Compound & System & Functional & Rh-C distance in the transition state (breaking bond) [Å] & Magnitude of the transition state's imaginary frequency (rigid slab) [cm-1] & Net Bader charge on the adsorbate in the transition state [e] & Zero-point correction to the forward barrier [eV] \\
\hline
Rh(acac)(CO)2(a) → Rh(acac)(CO)(a) + CO(a) over Rh(211) carrying a preadsorbed O layer of 7.9 per nm² & 1.78 nm² cell, acac: acetylacetonate & rev-vdW-DF2 & 2.88 & 60 & -0.07 & -0.09 \\